Formula, Case, Method, Remark, Lower end of the Al–Al bond-length range [angstrom], max. Al-Al bond distance [angstrom], Shortest Al(surface)–O(adsorbate) bond length [angstrom], Longest Al–O(ads) bond length [angstrom]
pristine Al(111), "surface Al atom (bonded to 7 Al, and to 2 O of the adsorbate; 0.2 Å above the adsorbate-free surface's top heavy atom) beside reacted RuO4 (split into O3Ru (on Al) and O (on Al)), adsorption density 0.91 nm⁻²", r2SCAN+rVV10, other products may be lower, 2.74, 2.99, 1.82, 1.83